Within r²SCAN+rVV10, CF4 adsorbed on bare NiAl(110) (coverage 1.08 per nm², intact) is found to have a shortest nonbonded F···Al distance between adsorbate F and surface Al of 3.49 Å and a largest change in C-F bond length on adsorption of 0.002 Å.